Simulation summary

* AuAl2 in Fm-3m, Cl trapped at a vacancy of Al, Cl next to 4 Au and 6 Al: r²SCAN vibrational energy ħω of Cl in the fixed host (lowest of three modes) 16 meV, vibrational energy ħω of Cl in the fixed host (middle of three modes) 16 meV, vibrational energy ħω of Cl in the fixed host (highest of three modes) 16 meV
* zirconium mononitride in Fm-3m, No. 225, chlorine interstitial, most stable site, Cl takes a site of N and pushes that atom out, Cl next to 4 N and 6 Zr, host N displaced off the lattice sites: r²SCAN vibrational energy ħω of Cl in the fixed host (lowest of three modes) 42 meV, vibrational energy ħω of Cl in the fixed host (middle of three modes) 42 meV, vibrational energy ħω of Cl in the fixed host (highest of three modes) 47 meV
* tantalum monocarbide in Fm-3m, No. 225, chlorine interstitial, most stable site, Cl takes a site of C and pushes that atom out, Cl next to 6 C and 6 Ta, host C displaced off the lattice sites: r²SCAN vibrational energy ħω of Cl in the fixed host (lowest of three modes) 36 meV, vibrational energy ħω of Cl in the fixed host (middle of three modes) 39 meV, vibrational energy ħω of Cl in the fixed host (highest of three modes) 45 meV
* CoAl in Pm-3m, Cl trapped at a vacancy of Al, Cl next to 8 Co and 1 Al: r²SCAN (remark: run without spin, though r2SCAN would give the crystal moments) vibrational energy ħω of Cl in the fixed host (lowest of three modes) 28 meV, vibrational energy ħω of Cl in the fixed host (middle of three modes) 31 meV, vibrational energy ħω of Cl in the fixed host (highest of three modes) 31 meV
* copper dialuminide in I4/mcm, No. 140, chlorine hopping between interstitial positions, at the highest saddle for diffusion along [001], Cl next to 2 Al, host Al displaced off the lattice sites: r²SCAN vibrational energy ħω of Cl in the fixed host (lower of two modes across the path) 15 meV, vibrational energy ħω of Cl in the fixed host (higher of two modes across the path) 42 meV
* titanium disilicide in Fddd, No. 70, chlorine interstitial, ground-state site, kick-out geometry with Cl on the Si site, Cl neighbors: 5 Ti and 10 Si, matrix Si shifted off-lattice: r²SCAN vibrational energy ħω of Cl in the fixed host (lowest of three modes) 27 meV, vibrational energy ħω of Cl in the fixed host (middle of three modes) 27 meV, vibrational energy ħω of Cl in the fixed host (highest of three modes) 30 meV
* Ru2Al3 in I4/mmm, No. 139, chlorine hopping between interstitial positions, highest saddle point along the three-dimensional migration path, Cl adjacent to 4 Al and 2 Ru: r²SCAN vibrational energy ħω of Cl in the fixed host (lower of two modes across the path) 48 meV, vibrational energy ħω of Cl in the fixed host (higher of two modes across the path) 64 meV
* Ta2N in P-31m, interstitial Cl, most stable site, Cl takes a site of N and pushes that atom out, Cl next to 6 Ta and 1 N, host N displaced off the lattice sites: r²SCAN vibrational energy ħω of Cl in the fixed host (lowest of three modes) 43 meV, vibrational energy ħω of Cl in the fixed host (middle of three modes) 43 meV, vibrational energy ħω of Cl in the fixed host (highest of three modes) 46 meV
* Mo in Im-3m, interstitial Cl, another low site, Cl next to 6 Mo, 1.58 Å from the nearest ideal Mo site: r²SCAN vibrational energy ħω of Cl in the fixed host (lowest of three modes) 35 meV, vibrational energy ħω of Cl in the fixed host (middle of three modes) 35 meV, vibrational energy ħω of Cl in the fixed host (highest of three modes) 68 meV
* nickel monosilicide in Pnma, No. 62, chlorine interstitial, most stable site, Cl takes a site of Si and pushes that atom out, Cl next to 6 Ni and 3 Si, one Si atom moved from its own site to a site of Ni, host Ni displaced off the lattice sites: r²SCAN vibrational energy ħω of Cl in the fixed host (lowest of three modes) 20 meV, vibrational energy ħω of Cl in the fixed host (middle of three modes) 21 meV, vibrational energy ħω of Cl in the fixed host (highest of three modes) 26 meV
* trinickel aluminide in Pm-3m, No. 221, chlorine hopping between interstitial positions, highest saddle point along the three-dimensional migration path, Cl adjacent to 3 Ni and 1 Al: r²SCAN (remark: run without spin, though r2SCAN would give the crystal moments) vibrational energy ħω of Cl in the fixed host (lower of two modes across the path) 36 meV, vibrational energy ħω of Cl in the fixed host (higher of two modes across the path) 65 meV
* OsAl in Pm-3m, No. 221, bound Cl–vacancy pair, with the vacancy on the Os site,, 8 Al and 5 Os around the chlorine atom: r²SCAN vibrational energy ħω of Cl in the fixed host (lowest of three modes) 17 meV, vibrational energy ħω of Cl in the fixed host (middle of three modes) 17 meV, vibrational energy ħω of Cl in the fixed host (highest of three modes) 21 meV
* IrAl in Pm-3m, No. 221, chlorine hopping between interstitial positions, highest saddle point along the three-dimensional migration path, Cl adjacent to 4 Al and 2 Ir: r²SCAN (remark: the real crystal is probably full of vacancies, unlike this ideal one) vibrational energy ħω of Cl in the fixed host (lower of two modes across the path) 51 meV, vibrational energy ħω of Cl in the fixed host (higher of two modes across the path) 69 meV
* metallic rhodium in Fm-3m, No. 225, one chlorine atom captured by a single vacancy, Cl adjacent to 12 Rh: r²SCAN vibrational energy ħω of Cl in the fixed host (lowest of three modes) 14 meV, vibrational energy ħω of Cl in the fixed host (middle of three modes) 14 meV, vibrational energy ħω of Cl in the fixed host (highest of three modes) 21 meV